r²SCAN run on Ti₃TaC₃ (Cmcm) finished: ρ_calc = 7.362 g/cc, avg. NN distance r_NN = 2.117 Å, unit-cell edge length a = 8.712 Å, unit cell dimension b = 8.630 Å, lattice constant c = 4.327 Å, mean Ta-site bond distance (CN = 3) = 2.170 Å
HSE run on NaBe₂Zn₂P₃ (R3m), R3m configuration, 67% heteroatomic pairs finished: ρ_calc = 3.278 g/cc, avg. NN distance r_NN = 2.329 Å, unit-cell edge length a = 3.836 Å, lattice constant c = 63.13 Å
GGA-PBEsol run on Pd5NiGe4 (Pm) finished: ρ_calc = 9.656 g/cc, avg. NN distance r_NN = 2.436 Å, unit-cell edge length a = 6.608 Å, unit cell dimension b = 3.137 Å, lattice constant c = 7.312 Å, ∠(a, c) of the conventional cell = 90.92 °
GGA-PBEsol run on FeSb2O6 (P-31m) finished: ρ_calc = 6.258 g/cc, avg. NN distance r_NN = 2.032 Å, unit-cell edge length a = 5.216 Å, lattice constant c = 4.452 Å, mean Fe-site bond distance (CN = 6) = 2.137 Å
GGA-PBEsol run on MnFe2Si (Fm-3m), +1.5% biaxial strain in the (001) plane finished: ρ_calc = 7.553 g/cc, avg. NN distance r_NN = 2.405 Å, distance from manganese to the closest atom in its first coordination shell = 2.405 Å, longest center-to-vertex distance in the Mn coordination polyhedron = 2.405 Å, lattice strain perpendicular to the (001) planes = -2.411 %
r²SCAN run on Sr₄Sb₂Se (I4/mmm) finished: ρ_calc = 4.074 g/cc, avg. NN distance r_NN = 3.032 Å, unit-cell edge length a = 5.622 Å, lattice constant c = 17.36 Å, mean Se-site bond distance (CN = 5) = 2.876 Å
r²SCAN run on Nb₂PtAl₃ (R3̄m) finished: ρ_calc = 8.168 g/cc, avg. NN distance r_NN = 2.647 Å, unit-cell edge length a = 5.179 Å, lattice constant c = 12.13 Å, mean Nb-site bond distance (CN = 16) = 3.026 Å
r²SCAN run on In₂GaPAs₂ (I4̄m2) finished: ρ_calc = 5.191 g/cc, avg. NN distance r_NN = 2.520 Å, unit-cell edge length a = 4.159 Å, lattice constant c = 17.76 Å, mean As-site bond distance (CN = 4) = 2.553 Å
r²SCAN run on TiFe₅B₂ (Immm) (remark: doubtful) finished: ρ_calc = 6.767 g/cc, avg. NN distance r_NN = 2.194 Å, unit-cell edge length a = 3.126 Å, unit cell dimension b = 6.556 Å, lattice constant c = 8.350 Å, mean Ti-site bond distance (CN = 20) = 2.918 Å
HSE run on TlSnSbBr₆ (P312) finished: ρ_calc = 4.334 g/cc, avg. NN distance r_NN = 2.897 Å, unit-cell edge length a = 7.489 Å, lattice constant c = 7.290 Å, mean Sn-site bond distance (CN = 6) = 2.996 Å
r²SCAN run on LiPd₂Zn (Fm3̄m) finished: ρ_calc = 8.844 g/cc, avg. NN distance r_NN = 2.591 Å, unit-cell edge length a = 5.983 Å, mean Li-site bond distance (CN = 8) = 2.591 Å
r²SCAN run on Sc₂Ti₂BiSb (Cmcm) finished: ρ_calc = 6.645 g/cc, avg. NN distance r_NN = 2.911 Å, unit-cell edge length a = 5.760 Å, unit cell dimension b = 15.55 Å, lattice constant c = 5.761 Å
r²SCAN run on ZrTiC₂ (P3̄m1) finished: ρ_calc = 5.826 g/cc, avg. NN distance r_NN = 2.258 Å, unit-cell edge length a = 3.209 Å, lattice constant c = 15.64 Å, mean Ti-site bond distance (CN = 6) = 2.219 Å
GGA-PBEsol run on La₄RhLi₃ (Pmm2) finished: ρ_calc = 5.204 g/cc, avg. NN distance r_NN = 2.884 Å, unit-cell edge length a = 3.745 Å, unit cell dimension b = 4.914 Å, lattice constant c = 11.78 Å, average distance from the Li site to its first coordination shell = 3.007 Å
rev-vdW-DF2 run on Pt₂Re₂Se₅Te₃ (P3m1) finished: ρ_calc = 9.447 g/cc, avg. NN distance r_NN = 2.609 Å, unit-cell edge length a = 3.554 Å, lattice constant c = 24.75 Å, mean Pt-site bond distance (CN = 6) = 2.609 Å
r²SCAN run on CuAgBi₂O₄ (P1) finished: ρ_calc = 7.325 g/cc, avg. NN distance r_NN = 2.106 Å, unit-cell edge length a = 4.309 Å, unit cell dimension b = 5.410 Å, lattice constant c = 7.443 Å, mean Bi-site bond distance (CN = 3) = 2.174 Å
GGA-PBEsol run on Ag₃Mn₃VTe₈ (R3̄m) finished: ρ_calc = 7.206 g/cc, avg. NN distance r_NN = 2.764 Å, unit-cell edge length a = 7.714 Å, lattice constant c = 20.93 Å, average distance from the Te site to its first coordination shell = 2.816 Å
r2SCAN+D3(BJ) run on K₂Ga₂S₃Se (R3m) finished: ρ_calc = 2.766 g/cc, avg. NN distance r_NN = 2.415 Å, unit-cell edge length a = 3.895 Å, lattice constant c = 53.86 Å, mean K-site bond distance (CN = 4) = 3.117 Å
r²SCAN run on NiCo₂S₄ (Fd3̄m), ε_biax = -3% in the (001) plane finished: ρ_calc = 5.222 g/cc, avg. NN distance r_NN = 2.154 Å, distance from nickel to the closest atom in its first coordination shell = 2.132 Å, longest center-to-vertex distance in the Ni coordination polyhedron = 2.132 Å, lattice strain perpendicular to the (001) planes = 2.685 %
r²SCAN run on CuInS₂ (P1) finished: ρ_calc = 4.738 g/cc, avg. NN distance r_NN = 2.339 Å, unit-cell edge length a = 6.770 Å, unit cell dimension b = 6.771 Å, lattice constant c = 7.848 Å; vs measured: CuInS2 (chalcopyrite, I-42d): density 4.75 g/cm³
r2SCAN+D3(BJ) run on TaNbO (P4mm) finished: ρ_calc = 12.11 g/cc, avg. NN distance r_NN = 2.276 Å, unit-cell edge length a = 3.145 Å, lattice constant c = 8.035 Å, mean O-site bond distance (CN = 5) = 2.276 Å
r²SCAN run on Rh₄AuMg₃ (I4₁/amd) finished: ρ_calc = 9.479 g/cc, avg. NN distance r_NN = 2.662 Å, unit-cell edge length a = 6.231 Å, lattice constant c = 12.30 Å
HSE run on In₂Ga₃Sb₅ (Cm) (remark: doubtful: two programs disagree under PBEsol) finished: ρ_calc = 5.563 g/cc
r2SCAN+D3(BJ) run on BiTeF (P3m1) finished: ρ_calc = 7.953 g/cc, avg. NN distance r_NN = 2.688 Å, unit-cell edge length a = 4.205 Å, mean Te-site bond distance (CN = 3) = 3.004 Å
r²SCAN run on Nb₂Ni (P4/nmm) finished: ρ_calc = 8.704 g/cc, avg. NN distance r_NN = 2.667 Å, unit-cell edge length a = 3.222 Å, lattice constant c = 8.986 Å, mean Ni-site bond distance (CN = 14) = 2.823 Å
r²SCAN run on Al₅P₂As₂Sb (R3m) finished: ρ_calc = 3.369 g/cc, avg. NN distance r_NN = 2.429 Å, unit-cell edge length a = 4.023 Å, lattice constant c = 49.43 Å, mean Al-site bond distance (CN = 4) = 2.469 Å
r2SCAN+rVV10 run on Re₃SSe₅ (Cm) finished: ρ_calc = 9.009 g/cc, avg. NN distance r_NN = 2.443 Å, unit-cell edge length a = 13.94 Å, unit cell dimension b = 3.178 Å, lattice constant c = 8.540 Å, ∠(a, c) of the conventional cell = 106.2 °
r²SCAN run on SrRuN3 (Cmcm) finished: ρ_calc = 5.197 g/cc, avg. NN distance r_NN = 1.762 Å, unit-cell edge length a = 4.064 Å, unit cell dimension b = 12.65 Å, lattice constant c = 5.738 Å, mean Sr-site bond distance (CN = 2) = 2.613 Å
r²SCAN run on Mg3CoO4 (Cmmm) finished: ρ_calc = 4.346 g/cc, avg. NN distance r_NN = 2.083 Å, mean Co-site bond distance (CN = 6) = 2.128 Å
GGA-PBEsol run on Zr₂InGe (P4/mmm) finished: ρ_calc = 7.773 g/cc, avg. NN distance r_NN = 2.933 Å, unit-cell edge length a = 3.093 Å, lattice constant c = 8.261 Å, mean Zr-site bond distance (CN = 12) = 3.038 Å
r²SCAN run on Cd₄Mg₂SeTe₅ (Cm) finished: ρ_calc = 5.023 g/cc, avg. NN distance r_NN = 2.757 Å, unit-cell edge length a = 15.11 Å, unit cell dimension b = 4.566 Å, lattice constant c = 12.86 Å, ∠(a, c) of the conventional cell = 115.1 °
rev-vdW-DF2 run on HgMoF6 (P63/mmc) finished: ρ_calc = 4.639 g/cc, avg. NN distance r_NN = 2.031 Å, minimum nearest-neighbour distance for Mo = 1.858 Å